Calculated properties

- Ti₁₆Os₁₆Ir₁₆Ga₁₅Ge (space group I4̄2m), interstitial hydrogen (Hᵢ): r2SCAN binding energy of a single interstitial H atom -1.13 eV, effective volume of one added hydrogen atom 4.0 Å^3, total magnetic moment of the cell with one extra H atom relative to the pristine cell 0.00 Bohr magnetons
- Mn₂(TeO₃)₃ (space group P2₁2₁2₁): r2SCAN formation energy from the elements -1.41 eV/atom
- chalcopyrite BeSiN₂, wavelength: 589: HSE06 with independent particles, at long wavelengths HSE06 independent-particle refractive index in the long-wavelength limit 2.01, long-wavelength birefringence in the independent-particle approximation with HSE06 bands 0.000
- Fe4GeTe (space group P-62m): r2SCAN maximum local magnetic moment 2.69 Bohr magnetons, magnetization 1.17 T, spin polarization ratio at the Fermi energy (absolute value) 38 %, E(lowest non-FM order) − E(FM) 17 meV per magnetic atom